Simulation summary

We ran HSE06 on r2SCAN+rVV10 geometries on P21/c Hf0.5Zr0.5O2 co-doped with 6.25% Y and 6.25% Sc on the cation sublattice, charge-compensated by vacancies on 3.12% of O sites (stress-free, Hf14Zr14Y2Sc2O62 SQS supercell, one configuration) (remark: not checked against measurements; the polar phase is strongly distorted) and found that its relative energy with respect to the ferroelectric Pca2_1 phase is -49.8 meV per formula unit.
When Zr:HfO2 in the monoclinic P21/c structure at 50% cation substitution, the dopants filling consecutive adjacent cation planes normal to the polar phase's c axis (Hf16Zr16O64 cell at its equilibrium lattice parameters) is calculated with r²SCAN (remark: not checked against measurements), the relative energy with respect to the ferroelectric Pca2_1 phase is -55.9 meV per formula unit.
We ran HSE06 on r2SCAN+rVV10 geometries on orthorhombic HfO2 (Pbcn, nonpolar) doped with 12.5 cation% La and 6.25 anion% F (stress-free, Hf28La4O60F4 SQS supercell, one configuration) (remark: not checked against measurements) and found that its relative energy with respect to the ferroelectric Pca2_1 phase is -15.8 meV per formula unit.
We ran PBEsol on antipolar orthorhombic (Pbca) ZrO2 with Ce on 18.8% of the cation sites (stress-free, one quasi-random Zr26Ce6O64 cell) (remark: not checked against measurements) and found that its relative energy with respect to the ferroelectric Pca2_1 phase is 1.6 meV per formula unit.